| crystal | symmetry | system | functional | remark | result |
|---|---|---|---|---|---|
| Zr3TaSi4 | Pm | - | r²SCAN+SOC | - | near-Fermi-level density of states (DOS, window half-width ≈ 0.2 eV) 0.382 states/eV per atom |
| TiTaSb | I4/mmm | [001], [110] shear strain component = +3.6% | r2SCAN | - | near-Fermi-level density of states (DOS, window half-width ≈ 0.2 eV) 0.573 states/eV per atom; strain energy Es 3.176 meV/atom; τ 1.463 GPa |
| TaCu5Al4 | P4/mmm | on the lattice of TaRu5Al4 | PBEsol | - | near-Fermi-level density of states (DOS, window half-width ≈ 0.2 eV) 0.274 states/eV per atom |
| Ti6PtIn | Pm-3 | - | LDA | - | near-Fermi-level density of states (DOS, window half-width ≈ 0.2 eV) 1.261 states/eV per atom |
| Mo4ZnSiC2 | P-6m2 | - | HSE06 | doubtful: the average over energy may be far from the value at the Fermi level itself, and can even change the other way | near-Fermi-level density of states (DOS, window half-width ≈ 0.2 eV) 0.368 states/eV per atom |
| V2Ni2PtPd | Pmm2 | -1.5% biaxial strain in the (100) plane | LDA | - | near-Fermi-level density of states (DOS, window half-width ≈ 0.2 eV) 0.859 states/eV per atom |
| LaYCuGe | Amm2 | - | optB88-vdW | - | near-Fermi-level density of states (DOS, window half-width ≈ 0.2 eV) 0.938 states/eV per atom; average Fermi velocity 2.463 10⁵ m/s |
| RuRh4Al5 | P4/m | - | LDA | - | near-Fermi-level density of states (DOS, window half-width ≈ 0.2 eV) 0.163 states/eV per atom |
| TaPd2 | Immm | +3.6% (001) biaxial strain | optPBE-vdW | doubtful: the average over energy may be far from the value at the Fermi level itself, and can even change the other way | near-Fermi-level density of states (DOS, window half-width ≈ 0.2 eV) 0.656 states/eV per atom |
| Ti3Pt5 | P4/mmm | - | r²SCAN+SOC | - | near-Fermi-level density of states (DOS, window half-width ≈ 0.2 eV) 0.455 states/eV per atom |
| Zr4NiGa | I422 | - | vdW-DF3-opt2 | - | near-Fermi-level density of states (DOS, window half-width ≈ 0.2 eV) 1.127 states/eV per atom |
| Pd3NiSi2 | P-4m2 | - | HSE06 | doubtful | near-Fermi-level density of states (DOS, window half-width ≈ 0.2 eV) 0.388 states/eV per atom |